First-principles data

DFT-PBE gives PtCuAl4 (space group P4/mmm) (at 4 GPa) a ΔV/V0 of -3.487 %. rev-vdW-DF2 gives GeSi₄C₄Sn (space group P3m1) (at 6 GPa) a ΔV/V0 of -5.373 %.